{"compound": "RhPt2", "system": "(001) film, about 12 Å thick", "method": "DFT-r2SCAN", "density of states N(E) averaged over approximately E_F ± 0.2 eV [states/eV per atom]": 1.861}
{"compound": "tetragonal Cu2 Fe1 Pt1", "space_group": "P4mm, #99", "system": "(110) face, thickness t = 3.8 Å", "method": "DFT-PBEsol", "density of states N(E) averaged over approximately E_F ± 0.2 eV [states/eV per atom]": 0.789, "near-E_F spin polarization [%]": -56.35, "largest atomic spin magnetic moment [μB]": 3.068}
{"compound": "tetragonal Au1 Fe1 Pt2", "space_group": "P4/mmm, #123", "method": "v2-sregTM", "density of states N(E) averaged over approximately E_F ± 0.2 eV [states/eV per atom]": 0.617, "average Fermi velocity [10⁵ m/s]": 5.640, "near-E_F spin polarization [%]": -40.60, "largest atomic spin magnetic moment [μB]": 3.056}
{"compound": "monoclinic Nb1 Ta1 Ti3", "space_group": "C2/m, #12", "system": "(110) face, thickness t = 6.4 Å", "method": "DFT-HSE06", "density of states N(E) averaged over approximately E_F ± 0.2 eV [states/eV per atom]": 1.008}